Compound & Symmetry & Case & Theory & Remark & Result \\
\hline
amorphous In-Ga oxide (In:Ga = 1:1) & - & O atom (bonded to 2 In and 1 Ga at 1.87 to 2.21 Å), defect-free, quenched sample 1 & DFT-r2SCAN & such values missed their lab check; a learned potential made the glass & C_Q(¹⁷O) 3.82 MHz; EFG asymmetry parameter η 0.24 \\
CH3 on an initially clean TiO2(101) surface, anatase polymorph & - & molecularly adsorbed at 0.86 per nm² & r2SCAN+rVV10 & not checked against measurements; a self-trapped state could be lower; the gap nearly closes, so it's sensitive to the cell and method & adsorbate binding energy Eb (more negative = stronger binding) -1.27 eV \\
Ru2Al3 & I4/mmm & O trapped at a vacancy of Ru, O next to 5 Al, including the vacancy's formation, O taken from H2O with release of H2, removed Ru referred to the pure element & r2SCAN+rVV10 on rescaled r2SCAN geometries & not checked against measurements & heat of solution without zero-point correction 1.23 eV; dissolution energy with r2SCAN zero-point correction 1.00 eV \\
WC & P-6m2 & randomly placed O atoms on C sites, 2.9 per 100 lattice sites, or 6% of the C sites & LDA on PBEsol geometries & - & density of states at the Fermi level 0.090 states/(eV atom) \\
non-crystalline InGaZnO4 & - & O atom (neighbours Ga at 1.84 Å (which has 4 O), Zn at 1.93 Å (4 O), Zn at 2.05 Å (4 O), Zn at 2.27 Å (6 O)), pristine, quenched model 7, 1 eV broadening, energies calibrated against the measured ZnO peak & r2SCAN with a full core hole & such values missed their lab check; a learned potential made the glass & E_onset (O K-edge, σ = 0.25 Mb) 532.45 eV; E_centroid (O K-edge XAS, 528–548 eV) 538.69 eV; energy of the 1st of 3 peaks in the oxygen K-edge X-ray absorption spectrum 535.0 eV; O K-edge NEXAFS peak energy (2nd peak out of 3) 537.0 eV; O K-edge XANES peak position (peak 3 of 3) 541.3 eV \\
gas-phase bond fission of SiH(CF3) yielding Si(CF3) + H & - & - & ωB97M-V//ωB97X-D3(BJ) & not checked against measurements & BDE at 0 K 3.30 eV \\
gaseous BCl(OH2) & - & name: aquachloroboron & binary-encounter-Bethe (BEB) theory on Hartree-Fock orbitals with an ωB97M-V threshold & not checked against measurements & total electron-impact ionization cross section at 12 eV 0.199 Å²; total electron-impact ionization cross section at 15 eV 0.715 Å²; total electron-impact ionization cross section at 20 eV 2.26 Å²; total electron-impact ionization cross section at 30 eV 4.62 Å²; total electron-impact ionization cross section at 50 eV 6.58 Å²; total electron-impact ionization cross section at 70 eV 7.06 Å² \\
non-crystalline Al2O3 with an areal fluorine density of 7.2 atoms nm⁻² & - & MoOCl4 adsorbed, 1.11 nm² periodic slab model & transition-state theory on rev-vdW-DF2//r2SCAN+rVV10 & not checked against measurements; includes a rearrangement of the surface; one patch of a glass that a learned potential made; the slab has a lower form & Arrhenius activation energy of molecular desorption at 250 °C 0.96 eV; log10 of the rate constant for non-dissociative desorption in s⁻¹ at 150 °C 5.8; log10 of the rate constant for non-dissociative desorption in s⁻¹ at 250 °C 8.0; log10 of the rate constant for non-dissociative desorption in s⁻¹ at 350 °C 9.4; log10 of the rate constant for non-dissociative desorption in s⁻¹ at 450 °C 10.5 \\
ferroelectric LiNbO3 & R3c, #161 & Mg on the Nb site (MgNb) & DFT-r2SCAN & - & QTAIM charge of the Mg atom with the defect in the +2 charge state 1.75 e; QTAIM charge of the Mg atom with the defect in the +1 charge state 1.76 e; QTAIM charge of the Mg atom with the defect in the -3 charge state 1.76 e \\
isolated Bi atom on substrate-free 1H-MoS2 single layer with a through-thickness S divacancy, one S atom missing from each face at the same lateral site & - & as adsorbed & r2SCAN+rVV10 & this method missed its lab check & perpendicular distance from the mid-plane of the sheet 2.28 angstrom \\
W-substituted Ru(0001) (one host atom replaced in the top layer) & - & - & r2SCAN+rVV10 on rescaled rev-vdW-DF2 geometries & the same calculation in rev-vdW-DF2 missed its lab check on pure metals & W_Ru defect formation energy with chemical potentials from solid W and solid Ru -0.13 eV; ΔE_seg (this site minus the equivalent site at 4.2 Å depth) 0.02 eV \\
Ir(111), with a quarter layer of O in fcc hollows (2×2) & - & Si atom (in H4NSi3; bonded to H and N, and to 2 Ir of the surface) of reacted trisilylamine (split into H4NSi3 (on Ir and O) and 5 × H (on Ir)), coverage 0.98 per nm² & r2SCAN ΔSCF on r2SCAN+rVV10 geometries & its lab check passed, but had no case like this; other products may be lower & Si 2p3/2 binding energy (referenced to the Fermi level, calibrated to one measured line) 100.54 eV \\
gaseous VCl3I⁻ & - & triplet, anion of: trichloroiodovanadium & ωB97X-D3(BJ) & - & V–Cl distance (center to ligand) 2.225 angstrom; distance between V and I 2.590 angstrom; Cl–V–Cl angle 110 °; smallest angle between V–Cl and V–I bonds at the same V atom 108 °; largest angle subtended at V by Cl and I 109 ° \\
gaseous Se(SiMe3)Cl & - & name: chloro(trimethylsilyl)selenium & ωB97M-V//ωB97X-D3(BJ) & - & E(cation, optimized) − E(cation, neutral geometry) -0.30 eV; E(anion//anion) − E(anion//neutral) -1.47 eV \\
gas-phase reaction SiF3(OAc) → SiF3 + OAc & - & - & ωB97M(2)//PBE0-D3(BJ) & not checked against measurements & bond strength as the dissociation enthalpy at T = 298 K 523.4 kJ mol⁻¹ \\
SiO2(101) (α-cristobalite, 4.9 single silanols/nm²) & - & band of the Si-H stretch of SiH3 bonded to O (the higher in wavenumber of 2 such; 2 modes per cell) at the reacting site before the step O-SiH3* + H2O → O-SiH2(OH)* + H2 (earlier: SiH3(NiPr2) binds at O-H and loses NiPr2 as HNiPr2), slab model with a cell area of 1.6 nm² & rev-vdW-DF2 & - & average length of the stretching bonds 1.489 angstrom \\